a-InGaZnO₄ model prepared by cooling at 270 K/ps, In atom (bonded to 6 O at 2.07 to 2.45 Å), defect-free, quenched sample 1 / r²SCAN with semicore states (remark: such values missed their lab check, which had only other elements; a learned potential made the glass; the sign means little, as η is near 1) / ¹¹⁵In quadrupole coupling C_Q (eQV_zz/h): -204 MHz